Calculated properties

formula, case, theory, remark, ²H NMR quadrupolar coupling parameter C_Q [MHz], EFG tensor asymmetry
amorphous form of InGaZnO4, "H atom (of a hydroxyl; nearest O at 0.978 and 1.97 Å; its O has Zn at 1.96 Å (which has 5 O), Zn at 2.10 Å (4 O), In at 2.25 Å (5 O)) at interstitial H (charge -1; as a hydroxyl; nearest metals Zn at 2.4 Å, In at 2.6 Å, In at 2.6 Å, Zn at 2.8 Å and In at 3.2 Å)", r²SCAN, "such values missed their lab check, which had only other elements; a learned potential made the glass; it may ionize in a larger cell; metals trap two of the electrons, and in HSE06 such forms are almost never as stable as charge +1; includes a lasting rearrangement of the glass", 0.257, 0.06